DFT results

formula & space group & system & method & remark & result \\
\hline
Ba2Ag & P31m & neutral Ba vacancy (11-fold site), 27-atom cell, Ba-rich & HSE & doubtful: it includes the strain energy of another functional's geometry & defect formation energy 0.2 eV \\
monoclinic ScZr$_{2}$Au$_{6}$ & C2/m, No. 12 & (100) slab, 8.6 Å thick & HSE12s & - & density of electronic states g(E) within roughly 0.2 eV on either side of the Fermi level 0.446 states/eV per atom \\
orthorhombic RbI$_{3}$ (rubidium triiodide) & Pnma, No. 62 & (001) slab, 14.7 Å thick & HSE & - & calculated band gap E$_{g}$ 2.9 eV \\
tetragonal BaMg$_{2}$AgSi & I4mm, No. 107 & (100) slab, 6.8 Å thick & HSEsol & - & calculated band gap E$_{g}$ 0.0 eV \\